DFT results

MACE-MPA-0 (machine-learned potential) gives a neutral Cu vacancy (site 2 of 2) in BaNiCu2 (R3m) (32-atom cell, from the pure elements) a defect formation energy of 0.9 eV.
r2SCAN+SOC predicts that a neutral Te vacancy (site 1 of 4) in In4GaTe4Se (Imm2) (30-atom cell, from the pure elements) (remark: doubtful: it includes the strain energy of another functional's geometry) has a defect formation energy of 1.4 eV.
r2SCAN predicts that a neutral Ca vacancy (13-fold site) in Ca3Cu4Si2 (C2/m) (27-atom cell, from the pure elements) has a defect formation energy of 2.5 eV.
PBEsol gives neutral Cr on the vanadium site in VCr3 intermetallic (#123) (32-atom cell, Cr-rich growth conditions) a defect formation energy of 0.0 eV.
PBEsol gives a neutral vanadium vacancy (site 3 of 3) in potassium vanadium sulfide KV5S8 (#12) (supercell size: 28 atoms, reference: pure elements) a defect formation energy of 2.6 eV.
LDA predicts that a neutral Sb vacancy (site 6 of 6) in Ga2Al2AsSb3 (Pm) (32-atom cell, from the pure elements) (remark: doubtful: it includes the strain energy of another functional's geometry) has a defect formation energy of 3.0 eV.
r2SCAN+D3(BJ) gives a neutral Hg vacancy (next to 4 S) in Cd3Hg2S4Te (#44) (supercell size: 30 atoms, reference: pure elements) a defect formation energy of 2.8 eV.
r2SCAN predicts that a neutral Cu interstitial in TlGeSbBr6 (P312) (27-atom cell, from the pure elements) has a defect formation energy of 2.2 eV.
rev-vdW-DF2 predicts that a neutral S vacancy (next to 2 Ti and 1 W) in tungsten titanium molybdenum sulfide W2TiMoS8 (#25) (supercell size: 24 atoms, reference: pure elements) (remark: doubtful: it includes the strain energy of another functional's geometry) has a defect formation energy of 2.4 eV.
rev-vdW-DF2 predicts that a neutral Ge vacancy in Li4Sr3Ge2N6 (#12) (supercell size: 45 atoms, reference: pure elements) (remark: doubtful: it includes the strain energy of another functional's geometry) has a defect formation energy of 6.9 eV.
LAK gives a neutral Ge vacancy in KLaGeS4 (P21) (28-atom cell, from the pure elements) (remark: doubtful: it includes the strain energy of another functional's geometry) a defect formation energy of 3.7 eV.
N12 predicts that a neutral In vacancy (site 2 of 6) in In6SSe8 (#8) (supercell size: 45 atoms, reference: pure elements) (remark: doubtful: it includes the strain energy of another functional's geometry) has a defect formation energy of 2.8 eV.
rVV10 gives a neutral Se vacancy (site 6 of 9) in ordered PtSe1.8Te0.2 (#156) (supercell size: 60 atoms, reference: pure elements) a defect formation energy of 1.8 eV.
r2SCAN+SOC predicts that neutral Te on the S site in SrLaAgS2Te (#63) (supercell size: 36 atoms, reference: pure elements) (remark: doubtful: it includes the strain energy of another functional's geometry) has a defect formation energy of 0.9 eV.
r2SCAN+SOC gives a neutral Zn vacancy (site 4 of 4) in ScHf3Zn8 (P3m1) (36-atom cell, from the pure elements) (remark: doubtful: it includes the strain energy of another functional's geometry) a defect formation energy of 2.0 eV.
r2SCAN predicts that a neutral Ni-on-Fe antisite in FeNi7 (P4/mmm) (32-atom cell, Ni-rich) has a defect formation energy of 0.1 eV.
HSE06 gives a neutral interstitial H atom in AuAsTe (#2) (supercell size: 30 atoms, reference: pure elements) (remark: doubtful: it includes the strain energy of another functional's geometry) a defect formation energy of 0.5 eV.
r2SCAN+SOC predicts that neutral Pd on the Pt site in platinum palladium silicide PtPdSi (#62) (supercell size: 24 atoms, reference: pure elements) (remark: doubtful: it includes the strain energy of another functional's geometry) has a defect formation energy of 0.1 eV.
AM05 gives a neutral In vacancy (site 2 of 2) in cadmium indium selenide CdIn2Se4 (#121) (supercell size: 28 atoms, reference: pure elements) (remark: doubtful: it includes the strain energy of another functional's geometry) a defect formation energy of 3.7 eV.
PBEsol predicts that a neutral H vacancy (2-fold site) in KH3Cu2Se2O10 (#12) (supercell size: 36 atoms, reference: pure elements) has a defect formation energy of 2.2 eV.
PET-MAD-S 1.6 (machine-learned potential) gives a neutral Zr vacancy in zirconium tantalum aluminum carbide ZrTa3Al2C2 (#156) (supercell size: 32 atoms, reference: pure elements) a defect formation energy of 3.9 eV.
SevenNet-l3i5 (machine-learned potential) predicts that a neutral O vacancy (site 1 of 3) in KH3Cu2P2O8F2 (C2/m) (36-atom cell, from the pure elements) has a defect formation energy of 3.2 eV.
r2SCAN+SOC predicts that a neutral Al vacancy in TaCu2Al intermetallic (#123) (supercell size: 32 atoms, reference: pure elements) (remark: doubtful: it includes the strain energy of another functional's geometry) has a defect formation energy of 2.0 eV.
HSE06 predicts that a neutral Cu vacancy (site 3 of 3) in Ni4Cu3Al intermetallic (#25) (supercell size: 32 atoms, reference: pure elements) (remark: doubtful: it includes the strain energy of another functional's geometry) has a defect formation energy of 1.3 eV.